Computed values

r2SCAN run on Pd3CuGa4 [R3] finished: bulk elastic modulus = 142 GPa
HSE06 run on CdGeO3 (cadmium metagermanate) [C2/c] finished: theoretical E_g^dir = 3.43 eV, theoretical band-gap energy (incl. SOC) = 3.26 eV